Calculated properties

Task: estimate the PET-OMAD-S (machine-learned potential) result for a neutral P self-interstitial in Zr4GaPN2 [P-6m2] (pure-element reservoirs, 32-atom supercell).
Answer: defect formation energy -1.1 eV

Q: What does vdW-DF2 give for a neutral Ru self-interstitial in RuAgSn4 [Fmmm] (pure-element reservoirs, 24-atom supercell) (remark: doubtful: it includes the strain energy of another functional's geometry)?
A: The defect formation energy is 1.7 eV.

Q: What does GAM give for neutral Au on the Pt site in MgPtAu6 [C2/m] (pure-element reservoirs, 32-atom supercell)?
A: The defect formation energy is 0.2 eV.

Q: What does DFT-r2SCAN give for a neutral O monovacancy (4-fold site) in Na2Li2HfO4 [C2/m] (pure-element reservoirs, 27-atom supercell)?
A: The defect formation energy is 6.9 eV.

Task: estimate the r²SCAN+SOC result for a neutral Ag self-interstitial in SrAgIn2Sn [I4mm] (pure-element reservoirs, 25-atom supercell) (remark: doubtful: it includes the strain energy of another functional's geometry).
Answer: defect formation energy 1.6 eV

Q: What does DFT-r2SCAN give for a neutral Pt monovacancy (5-fold site) in Zr2RuPt3Si4 [P-4m2] (pure-element reservoirs, 30-atom supercell)?
A: The defect formation energy is 3.4 eV.

Q: What does DFT-r2SCAN give for a neutral F interstitial in PdTl2F5 [P4/mmm] (32-atom cell, from the pure elements) (remark: doubtful)?
A: The defect formation energy is -2.0 eV.

Q: What does DFT-r2SCAN give for a neutral C monovacancy (next to 2 Si and 2 W) in WTi2SiC4 [Pm] (pure-element reservoirs, 32-atom supercell)?
A: The defect formation energy is 1.8 eV.

Q: What does DFT-HSE06 give for a neutral Pd monovacancy in Nb3Pd2 [I4/mmm] (25-atom supercell, Pd-rich conditions) (remark: doubtful: it includes the strain energy of another functional's geometry)?
A: The defect formation energy is 3.2 eV.

Q: What does DFT-r2SCAN give for a neutral S monovacancy in Rh3InPbS2 [R-3m] (pure-element reservoirs, 28-atom supercell)?
A: The defect formation energy is 2.8 eV.

Task: estimate the PET-OMat-S (machine-learned potential) result for a neutral Cu vacancy (next to 4 Al, 7 Cu and 3 Ru) in Ru2Cu7Al3 [P3m1] (36-atom cell, from the pure elements).
Answer: defect formation energy 0.4 eV

Q: What does mBEEF give for neutral Al on the Ga site (site 1 of 2) in ordered In0.375Ga0.25Al0.375N [Cmm2] (pure-element reservoirs, 32-atom supercell) (remark: doubtful: it includes the strain energy of another functional's geometry)?
A: The defect formation energy is -1.9 eV.

Task: estimate the SevenNet-0 (machine-learned potential) result for a neutral Se monovacancy (next to 2 Mo and 1 Ti) in WTiMo2Se8 [Pmm2] (pure-element reservoirs, 24-atom supercell) (remark: doubtful: it includes the strain energy of another functional's geometry).
Answer: defect formation energy 1.9 eV

Task: estimate the PET-MAD-S 1.6 (machine-learned potential) result for a neutral Ta-on-Mo antisite (8-fold site) in Ta3WMo4 [P4/mmm] (32-atom cell, from the pure elements).
Answer: defect formation energy 0.6 eV

Q: What does DFT-r2SCAN give for a neutral O monovacancy (site 3 of 4) in ordered Sr0.5Ca0.5UO4 [P2/m] (pure-element reservoirs, 24-atom supercell)?
A: The defect formation energy is 2.2 eV.

Task: estimate the r²SCAN+rVV10 result for a neutral Ga monovacancy in Fe3Ga [Pm-3n] (32-atom supercell, Ga-rich conditions).
Answer: defect formation energy 3.4 eV

Task: estimate the DFT (LDA) result for a neutral Y monovacancy (next to 6 Se) in ordered YTlS0.5Se1.5 [P3m1] (pure-element reservoirs, 32-atom supercell) (remark: doubtful: it includes the strain energy of another functional's geometry).
Answer: defect formation energy 7.3 eV

Task: estimate the SevenNet-l3i5 (machine-learned potential) result for a neutral Ga monovacancy (site 4 of 4) in ordered Ga0.8Al0.2P0.6As0.4 [Cm] (pure-element reservoirs, 30-atom supercell).
Answer: defect formation energy 2.9 eV

Task: estimate the DFT-PBEsol result for a neutral N vacancy in Al4CN2O [I-42m] (40-atom cell, from the pure elements) (remark: doubtful).
Answer: defect formation energy 5.2 eV

Task: estimate the PET-MAD-S 1.6 (machine-learned potential) result for a neutral Mg monovacancy in Ba2MgAg2 [P4/mbm] (pure-element reservoirs, 30-atom supercell).
Answer: defect formation energy 0.4 eV

Q: What does DFT-PBEsol give for a neutral Au monovacancy in NbAuAl [I4mm] (pure-element reservoirs, 27-atom supercell)?
A: The defect formation energy is 1.3 eV.

Task: estimate the DFT-r2SCAN result for neutral As on the Hf site in YHfCoAs2 [P6_3mc] (pure-element reservoirs, 30-atom supercell).
Answer: defect formation energy 3.1 eV

Q: What does DFT-r2SCAN give for a neutral Al interstitial in GaAlS3 [R32] (70-atom cell, from the pure elements)?
A: The defect formation energy is 1.6 eV.

Task: estimate the SevenNet-l3i5 (machine-learned potential) result for neutral Cu on the Cr site in Cu4CrSe4 [I-42m] (pure-element reservoirs, 36-atom supercell).
Answer: defect formation energy 0.6 eV